A neutral selenium vacancy (6-fold site) in cubic Ca6ZrSe8 (space group Fm-3m) (30-atom host supercell, chemical potentials taken from the elemental phases) was studied in r2SCAN+D3(BJ) (remark: doubtful: it includes the strain energy of another functional's geometry), where its formation energy E_f equals 5.22 eV.

Within PBEsol, a neutral silver vacancy (5-fold site) in tetragonal Ca2MgAg3Al4 (space group P-4m2) (30-atom host supercell, chemical potentials taken from the elemental phases) is found to have a formation energy E_f of 1.36 eV.

Within HSE06, a neutral boron antisite on the aluminum site in orthorhombic Ga3Al2B3P8 (space group P222) (32-atom host supercell, chemical potentials taken from the elemental phases) (remark: doubtful: it includes the strain energy of another functional's geometry) is found to have a formation energy E_f of 1.02 eV.

Within PET-MAD-S 1.6 (machine-learned potential), a neutral phosphorus antisite on the arsenic site in rhombohedral La8As3PSe4 (space group R-3m) (32-atom host supercell, chemical potentials taken from the elemental phases) is found to have a formation energy E_f of -0.03 eV.

A neutral tin antisite on the indium site (site 2 of 4) in tetragonal In9Sn2Bi (space group P4/mmm) (24-atom host supercell, chemical potentials taken from the elemental phases) was studied in r2SCAN, where its formation energy E_f equals 0.17 eV.

A neutral O interstitial in Nb4B2SnGe (space group P-6m2) (32-atom cell, from the pure elements) was studied in HSE06 (remark: doubtful: it includes the strain energy of another functional's geometry), where its formation energy E_f equals -1.24 eV.

A neutral ruthenium antisite on the aluminum site (11-fold site) in tetragonal TiRuAl5 (space group P4/mmm) (28-atom host supercell, chemical potentials taken from the elemental phases) was studied in r2SCAN+rVV10, where its formation energy E_f equals 0.77 eV.

Within HSE06, a neutral mercury vacancy (next to 1 Se and 3 Te) in rhombohedral CdHg3Se2Te2 (space group R3m) (32-atom host supercell, chemical potentials taken from the elemental phases) (remark: doubtful: it includes the strain energy of another functional's geometry) is found to have a formation energy E_f of 2.11 eV.

Within optB86b-vdW, a neutral Au vacancy in Hf5Fe2Au (space group I4/mcm) (32-atom cell, from the pure elements) (remark: doubtful: it includes the strain energy of another functional's geometry) is found to have a formation energy E_f of 2.77 eV.

A neutral fluorine vacancy (5-fold site) in trigonal Rb3NaBe2F8 (space group P-3m1) (28-atom host supercell, chemical potentials taken from the elemental phases) was studied in HSE06 (remark: doubtful: it includes the strain energy of another functional's geometry), where its formation energy E_f equals 7.03 eV.

Within r2SCAN, a neutral N interstitial in Ti11Sb5 (space group C2) (32-atom cell, Sb-rich) is found to have a formation energy E_f of -2.19 eV.

Within r2SCAN, a neutral carbon interstitial in tetragonal RhPdIn2 (space group P4/mmm) (32-atom host supercell, chemical potentials taken from the elemental phases) is found to have a formation energy E_f of 3.39 eV.

Within PET-OMAD-S (machine-learned potential), a neutral platinum antisite on the arsenic site in tetragonal YPt5As (space group P4/mmm) (28-atom host supercell, chemical potentials taken from the elemental phases) is found to have a formation energy E_f of 2.05 eV.

Within PBEsol, a neutral Ba vacancy (14-fold site) in Ba3InSe4Cl (space group I4/mcm) (36-atom cell, from the pure elements) (remark: doubtful) is found to have a formation energy E_f of 7.04 eV.

A neutral niobium antisite on the titanium site (site 2 of 4) in monoclinic Ti3NbC2N2 (space group Pm) (32-atom host supercell, chemical potentials taken from the elemental phases) was studied in PBEsol, where its formation energy E_f equals 1.14 eV.

A neutral Mo-on-V antisite in V2Mo7 (space group P-3m1) (36-atom cell, Mo-rich) was studied in PBEsol, where its formation energy E_f equals -0.07 eV.

Within r2SCAN+D3(BJ)-ATM, a neutral oxygen vacancy in PbFCl-type ZrOS (24-atom host supercell, chemical potentials taken from the elemental phases) is found to have a formation energy E_f of 4.92 eV.

A neutral scandium antisite on the antimony site in monoclinic Sc4CoSb (space group C2/c) (24-atom host supercell, chemical potentials taken from the elemental phases) was studied in r2SCAN, where its formation energy E_f equals 3.42 eV.

A neutral H vacancy in Cu2PtC6N8H6 (space group P-3m1) (69-atom cell, from the pure elements) was studied in r2SCAN (remark: doubtful: it includes the strain energy of another functional's geometry), where its formation energy E_f equals 1.98 eV.

A neutral P vacancy (site 3 of 4) in Ta3NbP4 (space group Pmm2) (32-atom cell, from the pure elements) was studied in PBEsol, where its formation energy E_f equals 4.58 eV.

A neutral nickel antisite on the platinum site (next to 7 Ni and 5 Pt) in monoclinic Pt7Ni5 (space group P2/m) (Pt-rich environment, 24 atoms per supercell) was studied in PBEsol (remark: doubtful: it relaxed to a cell whose proportions differ from the given one's by over 8%), where its formation energy E_f equals 0.29 eV.

Within PET-MAD-S 1.6 (machine-learned potential), a neutral tantalum antisite on the hafnium site (next to 6 Te) in trigonal Hf2TaSe3Te3 (space group P3m1) (36-atom host supercell, chemical potentials taken from the elemental phases) (remark: doubtful: it includes the strain energy of another functional's geometry) is found to have a formation energy E_f of 1.67 eV.

A neutral bromine vacancy (site 3 of 3) in monoclinic Sr4BiBr5 (space group C2/m) (30-atom host supercell, chemical potentials taken from the elemental phases) was studied in HSE06 (remark: doubtful: it includes the strain energy of another functional's geometry), where its formation energy E_f equals 4.23 eV.

A neutral titanium vacancy in tetragonal Ti2Ir2Sn (space group P4/mbm) (30-atom host supercell, chemical potentials taken from the elemental phases) was studied in HSE06 (remark: doubtful: it includes the strain energy of another functional's geometry), where its formation energy E_f equals 4.60 eV.

Within SOGGA, a neutral H interstitial in Mg3HfNi4 (space group P4/mmm) (32-atom cell, from the pure elements) (remark: doubtful: it includes the strain energy of another functional's geometry) is found to have a formation energy E_f of -0.44 eV.

A neutral gallium vacancy in orthorhombic SrGa2B2O7 (space group Cmcm) (48-atom host supercell, chemical potentials taken from the elemental phases) was studied in PBEsol, where its formation energy E_f equals 10.21 eV.

A neutral platinum antisite on the iron site in tetragonal TaFePt2 (space group P4/mmm) (32-atom host supercell, chemical potentials taken from the elemental phases) was studied in SevenNet-l3i5 (machine-learned potential), where its formation energy E_f equals -0.72 eV.

Within HSE06, a neutral indium antisite on the yttrium site (next to 2 In and 4 Se) in tetragonal Y5InSe4 (space group I4/m) (30-atom host supercell, chemical potentials taken from the elemental phases) (remark: doubtful: it includes the strain energy of another functional's geometry) is found to have a formation energy E_f of 2.49 eV.

Within PET-MAD-S 1.6 (machine-learned potential), a neutral germanium vacancy (site 4 of 9) in monoclinic ordered Ge0.5625Si0.4375 (space group Cm) (Si-rich environment, 48 atoms per supercell) is found to have a formation energy E_f of 3.08 eV.

Within LDA, a neutral Al interstitial in BaAl2S4 (space group P4/nbm) (28-atom cell, from the pure elements) (remark: doubtful: it includes the strain energy of another functional's geometry) is found to have a formation energy E_f of 2.41 eV.

Within PBEsol, a neutral titanium antisite on the gold site (next to 2 Au, 2 Ti and 8 Zn) in orthorhombic TiAu2Zn2 (space group Cmcm) (30-atom host supercell, chemical potentials taken from the elemental phases) is found to have a formation energy E_f of 0.80 eV.

A neutral rhodium vacancy in tetragonal Rh4Ni (space group I4/m) (Rh-rich environment, 30 atoms per supercell) was studied in PBEsol, where its formation energy E_f equals 1.99 eV.